Simulation summary

La₃Co₂NbO₉ (space group P2₁/c) by r²SCAN+U => formation energy -3.02 eV/atom
Mg₂TiVWN₅ (space group P6₃mc) by r2SCAN => density 7.01 g/cm³, energy above competing phases 25 meV/atom, cohesive energy 5.77 eV/atom, states at Fermi level 0.17 per eV per atom
HfTaWB₂ (space group P4/mbm) by r²SCAN, from the elastic constants => longitudinal sound speed of a polycrystal 5.91 km/s, shear sound speed of a polycrystal 3.60 km/s, Debye temperature from the elastic constants 507 K
MgZn3O4 (space group P3m1) by r2SCAN => volume 11.8 Å³/atom
Fe₅RuBe₄Si₆ (space group I4/mmm) by r2SCAN => computed band gap 0.00 eV
rock-salt YTe (space group Fm-3m) by r²SCAN+rVV10 => width of the hyperbolic range of photon energy 0.00 eV, chroma C* 43, lightness L* 60, redness a* 17, yellowness b* 40, least plasma energy over polarisations 5.89 eV
ZnO (space group F-43m), temperature: 300, grain: 20 by HSE06 => lattice thermal conductivity in its best direction at 300 K by the Boltzmann equation in HSE06 59.90 W/(m K), mean lattice thermal conductivity with one isotope of each element at 300 K by the Boltzmann equation in HSE06 67.25 W/(m K), share of the heat-carrying phonons' scattering that is by four-phonon collisions at 300 K by the Boltzmann equation in HSE06 11.2 %, free path beyond which half of the heat is carried at 300 K by the Boltzmann equation in HSE06 158.3 nm, lattice thermal conductivity along a at 300 K by the Boltzmann equation in HSE06 59.90 W/(m K), lattice thermal conductivity along b at 300 K by the Boltzmann equation in HSE06 59.90 W/(m K); vs experimental value: ZnO (wurtzite, P63mc): thermal conductivity = 60 W/(m K) (in the basal plane)
MnP-type IrSi (space group Pnma) by Meep, on r²SCAN => contrast of the mask's dense lines 98.2 %, mask's difference in best focus between two pitches 6.3 nm
BNH2 (space group Pmma) by r²SCAN+rVV10 => formation energy -0.58 eV/atom
CaScB₃O₇ (space group P2₁) by r2SCAN => net magnetic moment 0.00 μB/atom
Rh₂MnGa (space group Fm-3m) by r2SCAN => bulk modulus 200 GPa
PbZrMoO6 (space group R3m) by DD-RSH-CAM with spin-orbit coupling => computed excess of the least direct gap over the band gap by DD-RSH-CAM 0.39 eV
popovite (Cu₅O₂(AsO₄)₂) by r²SCAN+U => density 5.30 g/cm³, energy above competing phases 8 meV/atom
GaAl₂Sb₃ (space group Cc) by r²SCAN+rVV10, harmonic => root-mean-square displacement of Sb along one axis at 298 K by r2SCAN with dispersion forces 0.097 Å
Pb2CdS3 (space group P-3m1), (01-13) surface by r2SCAN => surface energy 0.34 J/m2
HgCd₂ZnSb₄ (space group I2₁2₁2₁) by r²SCAN's bands fitted to HSE06's (with spin-orbit coupling) => band gap of the bands used, in HSE06 with spin-orbit coupling 1.19 eV
In₆Sn₅ (space group I4/mmm) by r2SCAN => volume 26.7 Å³/atom
NaCuO₂ (space group Pnma) by r²SCAN+U => shear modulus 39 GPa, Young's modulus 99 GPa
Mg₆As₃P (space group P-3m1) by HSE06 => computed least direct gap 1.79 eV
TlCu₃In₆SnSe₁₃ (space group R3) by r²SCAN+rVV10 => net magnetic moment 0.00 μB/atom
YZr₂N₃ (space group I4/mmm), spin-orbit: if heavy by r2SCAN => logarithmic mean energy of the phonons that couple in r2SCAN, with any correction for spin-orbit coupling 26.1 meV, London penetration depth without defects 44 nm, coherence length without defects in r2SCAN, with any correction for spin-orbit coupling 52 nm, spread of the superconducting gap over the Fermi surface in r2SCAN, with any correction for spin-orbit coupling 89 %, product of λ and the phonons' mean square energy in r2SCAN, with any correction for spin-orbit coupling 1026 meV²
TiWRu₄ZnSn (space group P4/mmm) by HSE06 => density 11.73 g/cm³, energy above competing phases 80 meV/atom
Gd₂Y₂O₄TeF₂ (space group P2₁/c) by Meep, on r²SCAN with the gap of HSE06 => wire-grid extinction ratio at 193 nm 38.5 dB, wire-grid transmittance at 193 nm 29 %
HfTi2B6 (space group P6/mmm) by r²SCAN+rVV10 => bulk modulus 260 GPa